## Zr monomer on Al(110)
transition-state theory on RPBE with r²SCAN+rVV10's prefactor results
remark: the same calculation in r2SCAN+rVV10 missed its lab check on barriers; the adatom is metastable, as it's lower once it enters or rearranges the surface; the prefactor is assumed, and may be tenfold off; only a scale, as the barrier is under 3 kT
rate per path of exchange with a surface atom (100 °C): 2.1e+11 s⁻¹
rate per path of exchange with a surface atom (250 °C): 4.7e+11 s⁻¹
rate per path of exchange with a surface atom (400 °C): 7.3e+11 s⁻¹